First-principles data

gas-phase reaction GaCl2(OtBu) → GaCl2(OH) + Me2C=CH2 / transition-state theory on ωB97M-V//PBE0-D3(BJ) (remark: not checked against measurements) / log10 k∞ (s⁻¹) at 200 °C: -11.0 / log10 k∞ (s⁻¹) at 300 °C: -6.5 / log10 k∞ (s⁻¹) at 400 °C: -3.4
CaZn11 (space group I4_1/amd, No. 141), at the r2SCAN equilibrium geometry / r2SCAN / (ρ₀λ)_a, constant mean free path: 21.7 ×10⁻¹⁶ Ω m² / c-axis ρ₀λ figure of merit in the constant-mean-free-path approximation: 26.0 ×10⁻¹⁶ Ω m² / resistivity × mean free path (constant MFP, based on direction-averaged conductivity): 23.0 ×10⁻¹⁶ Ω m²
wurtzite GaN with Mg on 8.33% of the cation sites and Si on 8.33% of the cation sites, stress-free, one quasi-random Ga40Mg4Si4N48 cell / HSE06 (remark: not checked against measurements) / thickness-extensional coupling factor squared, k_t²: 1.7 %
low quartz (SiO2), phosphorus–fluorine complex (P_Si–F_i), charge +1, spin 1/2, about C1 symmetry, nucleus: O with 2 Si at 1.63 to 1.65 Å, 2.18 Å from the atom with the most spin / HSE06 (remark: HSE06, which gave the structure, may spread the hole too far) / ¹⁷O HFC principal value Aii (lowest in magnitude): -33.5 MHz / ¹⁷O principal hyperfine coupling constant (middle by magnitude): -34.1 MHz / ¹⁷O A-tensor eigenvalue of largest magnitude: -129 MHz / core contribution to the ¹⁷O Fermi contact term: 25.7 MHz
gas-phase dissociation IrCp(C2Me2)(CO)⁻ (rearranged) → IrCp(CO)⁻ + MeC≡CMe, C2Me2: 2-butyne / ωB97M-V//ωB97X-D3(BJ) (remark: not checked against measurements) / dissociation energy D_0: 1.05 eV
Si(100)-(2×1), with one H on each dimer atom, after replacing 3.4 H per nm² by I, removal of one surface atom as SiI4(g), 1.18 nm² cell / HSE06//r2SCAN+rVV10 (remark: not checked against measurements; an upper bound) / energy cost of removal at the easiest site found, with any ligands abstracted from the surface: 7.02 eV
Mo(110)-(2×1)-O (θ = 1/2, 3-fold hollow sites), surface Mo atom (bonded to O and 10 Mo, and to F of the adsorbate; 1.1 Å below the adsorbate-free surface's top heavy atom; one of 4 alike) beside reacted MoF6 (split into F4Mo (on Mo and O) and 2 × F (on Mo)), adsorbate coverage of 0.89 per nm² / r2SCAN ΔSCF on r2SCAN+rVV10 geometries (remark: its lab check passed, but had no case like this; other products may be lower) / Mo 3d5/2 XPS peak position on a Fermi-referenced binding-energy scale calibrated with one measured line: 228.10 eV / Mo 3d5/2 chemical shift referenced to the substrate's own Mo 3d5/2 line: 0.20 eV / initial-state contribution to the Mo 3d5/2 core-level shift relative to the substrate peak: 0.37 eV / Mo 3d5/2 final-state shift vs. the substrate line: -0.17 eV
alpha-Al2O3, erbium-on-aluminum substitution (ErAl) / r2SCAN with HSE06 band edges + a polaron self-interaction correction (remark: such peaks were too low in GaN) / free-to-bound emission peak (radiative electron capture, initial q = +1): 5.37 eV